At the r2SCAN with spin–orbit coupling level, AgInS2 (R-3m) shows a valence spin splitting of 0.00 meV, a valence spin splitting coefficient α of 0.00 eV Å, a conduction spin splitting of 0.00 meV and a conduction spin splitting coefficient α of 0.00 eV Å.

At the r²SCAN level, Y4Si2O7S3 (I41/amd) shows a formation energy of -3.17 eV/atom.

At the r²SCAN level, LaYMo2Si2C (Cm) shows a states at the Fermi level of 0.22 per eV per atom.

At the r2SCAN+rVV10 level, Y5SnTe4 (I4/m) shows a mean Bader basin volume (Y) of 17.3 Å³, a mean Bader basin volume (Sn) of 42.4 Å³ and a mean Bader basin volume (Te) of 40.9 Å³.

At the r2SCAN+U level, CdUF6 (Fm-3m) shows a mean Bader basin volume (Cd) of 14.5 Å³, a mean Bader basin volume (U) of 17.8 Å³ and a mean Bader basin volume (F) of 17.6 Å³.

At the r²SCAN level, Ra2InO3Br (P4/nmm) shows a calculated least direct gap of 2.46 eV and a calculated band gap with spin-orbit coupling of 2.17 eV.

According to r²SCAN, SrCu4F12 (Im-3) has a bulk modulus of 43 GPa.

According to HSE, Cu3TaTe3Se (R3m) has a calculated least direct gap of 2.38 eV, a calculated band gap with spin-orbit coupling of 1.61 eV and a calculated least direct gap with spin-orbit coupling of 2.36 eV.

According to r²SCAN, V3Cr2Al (P4/mmm) has a field gradient Vzz (Cr) of 1.19 ×10²¹ V/m², a field gradient's asymmetry (Cr) of 0.00, a quadrupole coupling size (Cr) of 4.32 MHz, a highest NQR line (Cr) of 2.16 MHz, a field gradient Vzz (Al) of -1.21 ×10²¹ V/m² and a field gradient's asymmetry (Al) of 0.00.

According to r²SCAN, Na3TbEr2S6 (C2/m) has a mean Bader basin volume (Na) of 9.3 Å³, a mean Bader basin volume (Tb) of 15.9 Å³, a mean Bader basin volume (Er) of 14.7 Å³ and a mean Bader basin volume (S) of 32.5 Å³.

According to r²SCAN, Y10IrAl3 (P63/mmc) has a mean Bader basin volume (Y) of 22.9 Å³, a mean Bader basin volume (Ir) of 38.7 Å³ and a mean Bader basin volume (Al) of 37.0 Å³.

At the r²SCAN level, Cu2SBr2 (C2/m) shows a mean interband ε2 from 800 to 2500 nm of 9.1.

At the r2SCAN+rVV10 level, Ba3As2 (I-42d) shows a nearest neighbours (Ba–As) of 3.19 Å.

According to r2SCAN+rVV10, KAlSiS4 (I-4) has a quadrupole coupling size (Al) of 2.59 MHz, a highest NQR line (Al) of 0.777 MHz, a field gradient Vzz (Si) of 2.32 ×10²¹ V/m², a field gradient's asymmetry (Si) of 0.00, a field gradient Vzz (S) of 12.1 ×10²¹ V/m² and a field gradient's asymmetry (S) of 0.47.

At the r2SCAN+U level, Ba3MgPu2O9 (P-3m1) shows a mean Bader charge (Ba) of 1.59 e, a mean Bader charge (Mg) of 1.76 e, a mean Bader charge (Pu) of 2.54 e and a mean Bader charge (O) of -1.29 e.

According to r²SCAN, Sc2RhAl3 (P63/mmc) has a width of hyperbolic range of 0.00 eV and a mean interband ε2 from 800 to 2500 nm of 43.

At the HSE level, Na3Pm2BiTe6 (C2/m) (remark: 4f levels left out) shows a calculated band gap of 2.38 eV.

According to r²SCAN, Y2Ti4In3C3 (C2/c) has a nearest neighbours (Ti–C) of 2.14 Å, a nearest neighbours (Y–C) of 2.48 Å and a nearest neighbours (In–In) of 2.86 Å.

At the r2SCAN+rVV10 level, Rb2AcUTe4 (P2/m) shows a calculated band gap of 0.46 eV.

At the r²SCAN level, Pd8SbAs2 (C2/m) shows a states at the Fermi level per eV per atom of its element (Pd 4d) of 0.26, a states at the Fermi level per eV per atom of its element (Sb 5s) of 0.065, a states at the Fermi level per eV per atom of its element (Sb 5p) of 0.49, a states at the Fermi level per eV per atom of its element (As 4s) of 0.062 and a states at the Fermi level per eV per atom of its element (As 4p) of 0.37.

At the r2SCAN+rVV10 shifted to the HSE06 gap level, C8H8CaO8 (P-1) shows an onset of direct absorption at 1 per μm of 3.22 eV, a calculated onset above band gap of 0.04 eV, an onset of direct absorption at 10 per μm of 3.39 eV, a direct absorption at 589 nm of 0.00 per μm and an efficiency of an ideal solar cell 0.5 μm thick by direct absorption of 2.7 %.

At the r²SCAN level, PdAu2Zn8 (Imm2) shows a plasma frequency of 6.44 eV, a rms Fermi velocity of 9.72 ×10⁵ m/s, a resistivity times mean free path of 12.2 ×10⁻¹⁶ Ω m², a lowest plasma frequency of 5.24 eV, a highest plasma frequency of 7.58 eV and a resistivity times mean free path along best axis of 9.58 ×10⁻¹⁶ Ω m².

At the r²SCAN level, NpIr2 (Fd-3m) (remark: metallic, and in good metals electrons carry most of the heat) shows a bulk over shear modulus of 2.31, a longitudinal sound speed of 4.18 km/s, a transverse sound speed of 2.19 km/s, a mean sound speed of 2.45 km/s, a Debye temperature of 278 K and a minimum lattice thermal conductivity of 0.69 W/(m K).

At the r²SCAN level, Ag2Zn3 (Immm) shows an electrons per atom (filled shells, Ag 4d) of 9.9, a band centre from the Fermi level (filled shells, Ag 4d) of -5.25 eV, an electrons per atom (filled shells, Zn 3d) of 10 and a band centre from the Fermi level (filled shells, Zn 3d) of -7.79 eV.

At the r2SCAN+rVV10 level, C12H8CuN8NiO4 (C2/c) shows an other spins edge below the valence band top of 0.25 eV and an other spins edge above the conduction band bottom of 0.88 eV.

According to r²SCAN, Co5MnSe8 (F-43m) has an elastic constant (C11) of 137 GPa, an elastic constant (C12) of 64.1 GPa and an elastic constant (C44) of 49.4 GPa.

According to r2SCAN+rVV10 shifted to the HSE06 gap, C10H14N8O2 (P-1) has a refractive index at long wavelengths of 1.93, an electronic permittivity of 3.71, a refractive index at 589 nm of 2.14, a birefringence at long wavelengths of 0.726, a birefringence at 589 nm of 1.152 and an onset of direct absorption at 1 per μm of 2.64 eV.

According to r2SCAN+U, SrLaMnTiO6 (P2/c) has a magnetisation of 0.39 T and a spin polarisation at Fermi level of 100 %.

According to r²SCAN, Zr2NiPt (Amm2) has an elastic constant (C44) of 20.2 GPa, an elastic constant (C55) of 83.7 GPa and an elastic constant (C66) of 82.5 GPa.

According to r²SCAN, YPd5As (P4/mmm) has a plasma frequency of 3.20 eV, a rms Fermi velocity of 4.75 ×10⁵ m/s, a resistivity times mean free path of 26.1 ×10⁻¹⁶ Ω m², a lowest plasma frequency of 3.08 eV, a highest plasma frequency of 3.42 eV and a resistivity times mean free path along best axis of 25.4 ×10⁻¹⁶ Ω m².

At the r2SCAN shifted to the HSE06 gap level, Ca2YW2O8(AsO4) (I41/a) shows an onset of direct absorption at 1 per μm of 5.53 eV, a calculated onset above band gap of 0.07 eV, an onset of direct absorption at 10 per μm of 5.95 eV, a direct absorption at 589 nm of 0.00 per μm and an efficiency of an ideal solar cell 0.5 μm thick by direct absorption of 0.0 %.

At the r²SCAN level, Pr2W2O9 (P21/c) shows an electrons per atom (filled shells, Pr 5d) of 1.1, a band centre from the valence band top (filled shells, Pr 5d) of -2.89 eV, an electrons per atom (filled shells, W 5d) of 3.0, a band centre from the valence band top (filled shells, W 5d) of -4.16 eV, an electrons per atom (filled shells, O 2p) of 4.8 and a band centre from the valence band top (filled shells, O 2p) of -2.25 eV.